DFT results

We ran PBEsol on HSE06 geometries on Ru$_\text{i}$ in Si (silicon) (charge 0, spin 1, about Td symmetry) and found that its total ruthenium spin population is 0.71 electrons and its total silicon spin population is 1.29 electrons.